Simulation summary

| Crystal | Space group | System | Theory | Remark | E_surf [J/m^2] |
|---|---|---|---|---|---|
| Au2 Ba1 S4 Sn1(010) surface | I222, orthorhombic | 3.8-Å-thick slab | DFT (r2SCAN) | - | 0.20 |
| TaB2 (tantalum diboride) | I4_1/amd, tetragonal | (100) facet, 7.9-Å-thick slab | BEEF-vdW | doubtful: it includes the strain energy of another functional's geometry | 2.61 |
| In3 Ni2(11-20) surface | P-3m1, trigonal | 8.7-Å-thick slab | SevenNet-0 (machine-learned potential) | - | 0.64 |
| Ga1 I5 Na4(100) surface | C2/m, monoclinic | 19.7-Å-thick slab | DFT (LDA) | doubtful: it includes the strain energy of another functional's geometry | 0.32 |
| RhSnTe | P21/c | (010) surface, 9.9 Å film | DFT-PBEsol | - | 1.16 |
| Ge4S2SeTe | P21/m | (010) surface, 7.8 Å film | DFT-PBEsol | - | 0.25 |
| ordered In0.8Ga0.2As(100) surface | I-4, tetragonal | 19.0-Å-thick slab | MACE-MPA-0 (machine-learned potential) | - | 0.70 |
| Nb2Co2GaSb | I-42d | (110) surface, 6.1 Å film | r²SCAN+rVV10 | - | 2.56 |
| Ca2 Ge1 Pt2(100) surface | Fdd2, orthorhombic | 4.9-Å-thick slab | DFT-PBEsol | - | 1.24 |
| HfN (hafnium nitride) | P6_3/mmc, hexagonal | (10-10) facet, 10.8-Å-thick slab | vdW-DF-cx | doubtful: it includes the strain energy of another functional's geometry | 2.67 |
| La2 O2 Sn3 Y4(101) surface | I4/mmm, tetragonal | 13.7-Å-thick slab | hybrid DFT (HSE06) | doubtful: it includes the strain energy of another functional's geometry | 0.97 |
| NiAs-type AlP | P63/mmc | (11-20) surface, 5.4 Å film | SevenNet-0 (machine-learned potential) | - | 0.73 |